Within DD-RSH-CAM, a Ba-on-Al substitution (BaAl) in ordered In<sub>0.5</sub>Al<sub>0.5</sub>P in P-4m2 (remark: a further charge may be stable; this method missed its lab check) is found to have a minimum stable charge state of -1 e.
A Ca-on-Al substitution (CaAl) in rhombohedral LaAlO<sub>3</sub> in R-3c was studied in HSE (remark: a further charge may be stable; not checked against measurements), where its minimum stable charge state equals -1 e.
A Nb-on-In substitution (NbIn) in ordered In<sub>0.25</sub>Al<sub>0.75</sub>P in P-43m (chemically ordered alloy) was studied in HSE (remark: a charge may not be stable), where its minimum stable charge state equals -1 e.
Si at an interstitial site (Si<sub>i</sub>) in Bi<sub>3</sub>SbTe<sub>6</sub> in R-3m (chemically ordered alloy) was studied in DD-RSH-CAM (remark: a lower state may be missing; a further charge may be stable; this method missed its lab check), where its minimum stable charge state equals 0.00 e.
Within HSE, As at an interstitial site (As<sub>i</sub>) in zircon-type HfSiO<sub>4</sub> (remark: a lower state may be missing; a charge may not be stable; the carriers may be the host's own; a further charge may be stable; this method missed its lab check) is found to have a minimum stable charge state of -5 e.
A Ge-on-In substitution (GeIn) in ordered In<sub>0.25</sub>Al<sub>0.75</sub>As in P-43m (chemically ordered alloy) was studied in HSE (remark: a lower state may be missing; a charge may not be stable; a further charge may be stable; this method missed its lab check), where its minimum stable charge state equals -1 e.
Within HSE, Gd on Pb's site in PbZrO3 in Pbam (on the 4h site with 8 O neighbours at a mean 2.73 Å) (remark: this method missed its lab check) is found to have a minimum stable charge state of -1 e.
Co at an interstitial site (Co<sub>i</sub>) in ordered GeSe<sub>0.75</sub>S<sub>0.25</sub> in P-1 (chemically ordered alloy) was studied in r²SCAN+rVV10 with HSE06 band edges (remark: a lower state may be missing; a further charge may be stable), where its minimum stable charge state equals -1 e.
A Fe-on-Ga substitution (FeGa) in ordered Ga<sub>0.75</sub>Al<sub>0.25</sub>P in P-43m (chemically ordered alloy) was studied in r²SCAN with HSE06 band edges (remark: a further charge may be stable; a charge may not be stable; this method missed its lab check), where its minimum stable charge state equals -2 e.
Within DD-RSH-CAM, a Si-on-Te substitution (SiTe) in α-Bi<sub>2</sub>Te<sub>3</sub> (6c site, 3 Bi and 2 Te neighbors at an average distance of 3.36 Å) (remark: a further charge may be stable; this method missed its lab check) is found to have a minimum stable charge state of -2 e.
Within HSE, a Nb-on-C substitution (NbC) in Si<sub>2</sub>CN<sub>4</sub> in Aea2 (remark: the carriers may be the host's own; a charge may not be stable; a further charge may be stable; this method missed its lab check) is found to have a minimum stable charge state of -3 e.
F on S's site in 2H-MoS2 in P63/mmc was studied in HSE (remark: this method missed its lab check), where its minimum stable charge state equals 0.00 e.
Interstitial Pd in GaAl7N8 in Cm (an ordered alloy) was studied in r²SCAN with HSE06 band edges (remark: a lower state may be missing), where its minimum stable charge state equals -2 e.
Within DD-RSH-CAM, an Ir-on-Ti substitution (IrTi) in macedonite (PbTiO<sub>3</sub>) (remark: a lower state may be missing) is found to have a minimum stable charge state of -3 e.